B6NP5 (Pmm2)
functional: GGA-PBEsol
remark: doubtful
one-third of the trace of the high-frequency dielectric tensor: 9.148
direction-averaged n(0): 3.025